First-principles data

HSE06 hybrid DFT run on rhombohedral Ag6NbSbSe6Te2 [R3m, #160] finished: computed band-gap energy = 1.55 eV
GGA-PBEsol run on monoclinic CdAl4As4Se [Cm, #8] finished: computed band-gap energy = 1.43 eV
r2SCAN+SOC run on ZrNb3C3 [R3m], Ti substituting for Zr, 1 in 4 finished: near-Fermi-level density of states (DOS, window half-width ≈ 0.4 eV) = 0.526 states/eV per atom
DFT-LDA run on tetragonal CaLa6Te8 [I4/mmm, #139], Ca(i)^× defect, 30-atom host supercell, chemical potentials taken from the elemental phases (remark: doubtful: it includes the strain energy of another functional's geometry) finished: defect formation enthalpy ΔH_f = -1.80 eV
HSE06 hybrid DFT run on orthorhombic ordered InP0.75As0.25 [Pmm2, #25], Sb(As) defect, 1 of 4 replaced finished: computed largest energy gap near the Fermi level = 0.951 eV, computed energy separation between the highest filled and lowest empty states = 0.951 eV
HSE06 hybrid DFT run on Ag2Sn, (100) surface slab, roughly 7 Å in thickness, outermost Sn sites occupied by Zr (remark: doubtful) finished: near-Fermi-level density of states (DOS, window half-width ≈ 0.2 eV) = 0.470 states/eV per atom
r2SCAN meta-GGA run on orthorhombic CsNa2Bi [Pmmn, #59], V(Na)^× defect, 32-atom supercell finished: mean outward relaxation of the nearest neighbours around the defect = -0.169 Å, maximum atomic displacement in the host lattice = 0.548 Å
r2SCAN meta-GGA run on monoclinic RbGeF2Cl [P2_1/m, #11] (remark: doubtful) finished: average electron effective mass = 3.23 m_0
GGA-PBEsol run on tetragonal Fe3Pd5 [P4/mmm, #123], (110) surface plane, t_film = 5.7 Å (remark: doubtful) finished: spin polarization near E_F = -71.14 %
GGA-PBEsol run on ScGeO [P4/nmm], Se substituting for O, 1 in 8 finished: energy of substitution = 6.43 eV
GGA-PBEsol run on tetragonal Pd5PtPb14 [I4mm, #107] finished: computed band-gap energy = 0.00 eV
r2SCAN meta-GGA run on tetragonal AgInGeO4 [I-4, #82], (100) surface plane, t_film = 8.1 Å finished: mean nearest-neighbour (NN) spacing = 1.859 Å, film thickness (nucleus to nucleus) = 7.525 Å, minimum distance between any two atoms = 1.694 Å